Calculated properties

formula  system  method  remark  result
chlorine-covered α-cristobalite SiO$_2$(101) at 4.9 Cl atoms/nm²  etch step (*O)2SiCl2 + HCl(g) + H2O(g) → (*O)SiCl3 + *OH + H2O(g) (HCl breaking the Si-O back bond, with H2O as the proton's relay; once the site has reacted with 1 HCl), cell area 1.63 nm²  r2SCAN+rVV10  not checked against measurements  simultaneous adsorption energy of both reactant molecules (below zero when bound) -0.66 eV; ΣE(isolated products) − ΣE(isolated reactants) 0.81 eV; ΔE on going from isolated reactants to isolated products at the preferred site among those tested -0.02 eV; energy of the adsorbed products relative to the separated reactants 0.21 eV
amorphous Si3N4 with 4.3 NH2 and 4.3 NH per nm²  etch step (*N)2SiF2 + HF(g) + HF(g) → (*N)SiF3 + *NH + HF(g) (HF breaking the Si-N back bond, with a second HF as the proton's relay; once the site has reacted with 1 HF), at the Si that starts bonded to F at 1.59, F at 1.60, N at 1.71 and N at 1.73 Å, whose 1.71 Å bond breaks, 1.16 nm² cell  r2SCAN+rVV10  not checked against measurements; a proton is already shared or passed in the adsorbed state; one patch of a glass that a learned potential made; one site of one small amorphous model; the surface is metastable, as it has a lower form  simultaneous adsorption energy of both reactant molecules (below zero when bound) -1.67 eV